DFT results

1. Sc2TiAl3 (Imma): r2SCAN theoretical band gap 0.00 eV
2. ScCo4B4 (P4_2/nmc): r2SCAN quadrupole coupling size (Co) 16.2 MHz, highest NQR line (Co) 3.42 MHz, field gradient Vzz (B) -0.62 ×10²¹ V/m², field gradient's asymmetry (B) 0.55, quadrupole coupling size (B) 0.607 MHz, highest NQR line (B) 0.318 MHz
3. Sc2ZnAl3 (P63/mmc): r2SCAN permittivity at 633 nm (ε1) -0.45, permittivity at 633 nm (ε2) 23
4. CaYAuS3 (Cmcm): r2SCAN electron mass (along a) 0.48 m_e, electron mass (along c) 0.85 m_e, electron mass (along b) 0.93 m_e
5. Ti5In2Ga (I4/mmm): r2SCAN mean Bader basin volume (Ti) 14.3 Å³, mean Bader basin volume (In) 23.9 Å³, mean Bader basin volume (Ga) 23.2 Å³
6. Nb5As3 (Pnma): r2SCAN interband ε2 (0.5 eV) 107, interband ε2 (0.75 eV) 63, interband ε2 (1 eV) 42, interband ε2 (1.25 eV) 34, interband ε2 (1.5 eV) 29, interband ε2 (2 eV) 22
7. KPt3AlO8 (Cm): r2SCAN distance to the next valence band 0.15 eV
8. paramontroseite VO2 (Pnma): r²SCAN+U states at the Fermi level per eV per atom of its element (V 3d) 0.15, states at the Fermi level per eV per atom of its element (O 2p) 0.030
9. VMoAu (C2/m): r2SCAN nearest neighbours (V–Mo) 2.64 Å, nearest neighbours (Au–Au) 2.74 Å
10. Ca5Zn2Sn5 (Immm): r2SCAN mean Bader charge (Ca) 1.35 e, mean Bader charge (Zn) -0.25 e, mean Bader charge (Sn) -1.25 e
11. V3O2F6 (P-1): r²SCAN+U electron mass (along b) 0.86 m_e
12. C7H10N2O2 (P-1): r²SCAN+rVV10 shifted to the HSE06 gap refractive index at long wavelengths 1.65, electronic permittivity 2.72, refractive index at 589 nm 1.67, birefringence at long wavelengths 0.202, birefringence at 589 nm 0.216, Abbe number 51
13. KCuMn2Br8 (P-3): r²SCAN+U+rVV10 plasma frequency 0.38 eV, rms Fermi velocity 1.25 ×10⁵ m/s, resistivity times mean free path 449 ×10⁻¹⁶ Ω m², lowest plasma frequency 0.37 eV, highest plasma frequency 0.40 eV, resistivity times mean free path along best axis 439 ×10⁻¹⁶ Ω m²
14. Nb2Si2O8(SO4) (Cc): r2SCAN electron mass (at 19° from c) 5.1 m_e, electron mass (at 19° from the normal to the bc plane) 6.5 m_e, electron mass (along b) 8.2 m_e
15. AlCr2VS6 (R3): r2SCAN electrons per atom (filled shells, Al 3p) 1.7, electrons per atom (filled shells, Cr 3d) 4.7, band centre from the valence band top (filled shells, Cr 3d) -2.45 eV, electrons per atom (filled shells, V 3d) 3.6, band centre from the valence band top (filled shells, V 3d) -1.90 eV, electrons per atom (filled shells, S 3p) 4.7
16. Ba3Ru2O7 (I4/mmm): r2SCAN states at the Fermi level per eV per atom of its element (Ba 5d) 0.021, states at the Fermi level per eV per atom of its element (Ru 4d) 0.67, states at the Fermi level per eV per atom of its element (O 2p) 0.080